Computed values

[DFT (r2SCAN)] C14 Laves phase ScTc2: Allen-Dynes logarithmic average frequency ωln calculated with the r2SCAN functional = 12.1 meV, λL (clean limit, r2SCAN) = 73 nm, ξ_clean (r²SCAN) = 7 nm, relative spread of the superconducting gap Δk across the Fermi surface in r2SCAN = 48 %, twice the first moment of the Eliashberg function α²F(ω) in r2SCAN = 433 meV², Bc(0 K) = 410 mT
[DFT (r2SCAN)] BeAu2SiTe4 (I-4): ΔHf = -0.1 eV/atom
[r2SCAN+rVV10] ScAsTe3 (Pnma): average volume per atom = 31 Å3/atom
[r2SCAN+rVV10] LiGaGe2N4 (I-42m): shear modulus G = 104 GPa, Young modulus = 260 GPa
[r2SCAN+D4] Dy2Al2TeSe5 (Amm2) (remark: 4f moments left out): magnetic moment per atom = 0.0 μB per atom
[DFT (r2SCAN)] Cu5S2Cl3 (Cm): shear modulus G = 14 GPa, Young modulus = 40 GPa
[Boltzmann transport at a constant relaxation time (r2SCAN's bands fitted to HSE06's, with spin-orbit coupling)] Hg2SeS (I-42d), temperature: 300, bands: hse06: Seebeck coefficient α (no doping, 300 K) = -76 uV/K
[DFT (r2SCAN)] Hf2B2N (P-6m2): shear modulus G = 219 GPa, Young modulus = 515 GPa